Computed values

crystal & space group & method & net magnetization [μB/atom] \\
\hline
Ba2Cu2FeF11 & P32 & r2SCAN+U & 0.00 \\
Sr$_6$Cr$_9$O$_2$S$_{22}$ & R$\bar{3}$ & DFT (r2SCAN) & 0.51 \\
V$_{12}$Sn$_3$P & Pmmm & DFT (r2SCAN) & 0.00 \\
NaLiPuBr$_6$ & P$\bar{3}$1c & r2SCAN+U & 0.44 \\
Rb$_2$AgPuCl$_6$ & I4/m & r2SCAN+U & 0.50 \\
BaCuF$_4$ & I4/mcm & DFT (r2SCAN) & 0.00 \\
VNi$_9$Sb$_2$ & P4/mmm & DFT (r2SCAN) & 0.00 \\
Rb$_2$CrSnF$_6$ & C2/m & r2SCAN+U & 0.00 \\
Mn$_2$IrSi & F$\bar{4}$3m & DFT (r2SCAN) & 0.00 \\
Na$_2$Sc$_2$PaS$_6$ & C2/m & DFT (r2SCAN) & 0.09 \\
Ni3Pt2 & Pm & DFT (r2SCAN) & 0.64 \\
Li2MnP2O7 & P21/c & r2SCAN+U & 0.42 \\
SrEu(OH)$_2$I$_2$ & Cm & DFT (r2SCAN) & 0.88 \\
FrZnMnF$_6$ & Imma & r2SCAN+U & 0.00 \\
La$_2$Co$_2$AlC & Immm & DFT (r2SCAN) & 0.00 \\
La$_2$Ni$_5$Pt$_5$ & Pmmm & DFT (r2SCAN) & 0.00 \\
BiCu2VO6 & P-1 & DFT (r2SCAN) & 0.00 \\
Ni14SnSb & P4/mmm & DFT (r2SCAN) & 0.00 \\
Ta$_2$Mn$_2$Ir$_2$GaAl & P$\bar{4}$m2 & DFT (r2SCAN) & 0.00 \\
CrTeSe4 & P2/m & r2SCAN+rVV10 & 0.36 \\
Ba$_2$CeUS$_6$ & P2$_1$/c & r2SCAN+rVV10 & 0.00 \\
NiPd$_6$Pt$_2$ & C2/m & DFT (r2SCAN) & 0.38 \\
Pu5Pb3 & I4/mcm & DFT (r2SCAN) & 3.65 \\
MoPd$_6$Pt & Amm2 & DFT (r2SCAN) & 0.04 \\